{"compound": "MgAl2SiN4", "space_group": "Cmc21", "method": "DD-RSH-CAM", "calculated energy by which the lowest direct gap exceeds the band gap with the DD-RSH-CAM functional [eV]": 0.01}
{"compound": "(100)-oriented orthorhombic TiTaO3N surface", "space_group": "P212121, orthorhombic", "method": "DFT-r2SCAN", "specific surface energy [J/m^2]": 1.4}
{"compound": "La3VO6", "space_group": "Cmc21", "method": "r²SCAN+U", "D_calc [g/cm^3]": 5.85, "E_hull (compound itself excluded from the hull) [meV/atom]": 64}
{"compound": "Be2PH", "space_group": "Cmcm", "method": "HSEsol", "formation enthalpy [eV atom⁻¹]": -0.2}
{"compound": "orthorhombic LiAl2PN4", "space_group": "Pmn21, orthorhombic", "system": "temperature: 300", "method": "DFT-r2SCAN", "highest principal lattice thermal conductivity (LTC) at room temperature from an r2SCAN phonon BTE calculation [W/(m K)]": 81.29, "r2SCAN-BTE orientationally averaged lattice thermal conductivity at room temperature in the isotopically pure limit [W/(m K)]": 80.17, "four-phonon scattering fraction for heat-carrying modes at room temperature from the Boltzmann transport equation with r2SCAN [%]": 2.5, "mean free path above which phonons carry half of the heat at room temperature (Boltzmann transport, r²SCAN) [nm]": 162.1, "phononic thermal conductivity κph parallel to the crystallographic a axis at room temperature from the BTE at the r2SCAN level [W/(m K)]": 73.96, "phonon thermal conductivity along b at room temperature from r²SCAN Boltzmann transport calculations [W/(m K)]": 81.29}
{"compound": "orthorhombic Y2GaAl5", "space_group": "Cmcm, orthorhombic", "method": "DFT-r2SCAN", "K0 [GPa]": 78}
{"compound": "monoclinic Sr2ZrNbO6", "space_group": "P21/c, monoclinic", "method": "DFT-r2SCAN", "remark": "the magnetic order is undecided", "net magnetic moment μ [μB/atom]": 0.0}
{"compound": "Sn2TeI2", "space_group": "R-3m", "method": "r²SCAN+rVV10", "mean atomic volume [Å³/atom]": 37}